Calculated properties

Ba3Sb2As2 (Fdd2)
functional: r2SCAN+rVV10
mean atomic volume: 36.5 A^3/atom